Crystal & Space group & Method & Remark & Direct-transition absorption onset at α = 1 × 10⁴ cm⁻¹ [eV] & Theoretical blueshift of the absorption onset from the bandgap [eV] & Direct-transition absorption onset at α = 10 × 10⁴ cm⁻¹ [eV] & Coefficient of direct absorption for 589 nm light [per μm] & Ideal PCE at 0.5 μm absorber thickness (direct transitions only) [%] \\
\hline
KLiSi2O5 & P21 & r²SCAN shifted to the HSE06 gap & - & 6.94 & 0.30 & 8.51 & 0.00 & 0.0 \\
CoCuF$_4$ & I4/mcm, #140 & r²SCAN+U shifted to the HSE06 gap & - & 5.34 & 1.46 & 6.97 & 0.00 & 0.0 \\
Mo$_2$O$_8$SmTl & Pbcn, #60 & r²SCAN shifted to the HSE06 gap & 4f levels left out & 4.53 & 0.20 & 4.60 & 0.00 & 0.0 \\
CePu4O10 & I4/mmm & r²SCAN shifted to the HSE06 gap & - & 2.91 & 0.28 & 3.20 & 0.00 & 5.5 \\
Ba3CdPtO6 & R-3c & r²SCAN shifted to the HSE06 gap & - & 4.10 & 0.32 & 5.11 & 0.00 & 0.0 \\
AgNdO$_{12}$P$_4$ & P2$_1$/c, #14 & r²SCAN shifted to the HSE06 gap & 4f levels left out & 6.98 & 1.25 & 8.16 & 0.00 & 0.0 \\
Br$_{12}$Ca$_7$Se & R$\bar{3}$, #148 & r²SCAN+rVV10 shifted to the HSE06 gap & - & 5.47 & 0.10 & 5.67 & 0.00 & 0.0 \\
BiTaO4 & Pnc2 & r²SCAN shifted to the HSE06 gap+SOC & - & 4.05 & 0.08 & 4.24 & 0.00 & 0.0 \\